Simulation summary

S4 Ti5 (I4/m) by r2SCAN -> plasma frequency ωp 2.4 eV, Fermi-surface rms of the electron group velocity 0.19 ×10⁶ m/s, logarithmic average phonon frequency ω_log 24 meV, Allen–Dynes root-mean-square phonon frequency ω2 28 meV, λ⟨ω²⟩ 600 meV², phonon energy at 50% of the integrated e-ph coupling strength λ 24 meV
Nb1 Si2 Ti2 (P4/mbm) by r2SCAN -> plasma frequency ωp 3.5 eV, Fermi-surface rms of the electron group velocity 0.40 ×10⁶ m/s, logarithmic average phonon frequency ω_log 28 meV, Allen–Dynes root-mean-square phonon frequency ω2 33 meV, λ⟨ω²⟩ 260 meV², phonon energy at 50% of the integrated e-ph coupling strength λ 28 meV
Ca1 Ni2 Si2 (I4/mmm) by r2SCAN -> plasma frequency ωp 5.5 eV, Fermi-surface rms of the electron group velocity 0.57 ×10⁶ m/s, logarithmic average phonon frequency ω_log 21 meV, Allen–Dynes root-mean-square phonon frequency ω2 26 meV, λ⟨ω²⟩ 230 meV², phonon energy at 50% of the integrated e-ph coupling strength λ 19 meV
Al2 Ca3 Si2 (Immm) by r2SCAN -> Drude plasma frequency in the a direction 3.2 eV, ωp (E ∥ b) 3.1 eV, c-axis plasma frequency 0.97 eV
BaPtIn2 (Cmcm) by PBEsol with spin–orbit coupling -> plasma frequency ωp 3.6 eV, Fermi-surface rms of the electron group velocity 0.57 ×10⁶ m/s, total DOS at the Fermi level (both spins) 0.41 per eV per atom, electron-phonon coupling strength 0.33, transport electron-phonon coupling constant 0.33, phonon energy ħω where cumulative λtr(ω) reaches λtr/2 8.9 meV
Ba1 P1 Ru1 (P4/nmm) by r2SCAN -> Drude plasma frequency in the a direction 2.7 eV, c-axis plasma frequency 1.7 eV
Al1 C2 V3 (P63/mmc) by r2SCAN -> plasma frequency ωp 3.4 eV, Fermi-surface rms of the electron group velocity 0.33 ×10⁶ m/s, logarithmic average phonon frequency ω_log 42 meV, Allen–Dynes root-mean-square phonon frequency ω2 52 meV, λ⟨ω²⟩ 730 meV², phonon energy at 50% of the integrated e-ph coupling strength λ 36 meV
L12 LaPd3 (Pm-3m) by r2SCAN -> plasma frequency ωp 4.6 eV, Fermi-surface rms of the electron group velocity 0.81 ×10⁶ m/s, total DOS at the Fermi level (both spins) 0.23 per eV per atom, electron-phonon coupling strength 0.13, transport electron-phonon coupling constant 0.15, phonon energy ħω where cumulative λtr(ω) reaches λtr/2 11 meV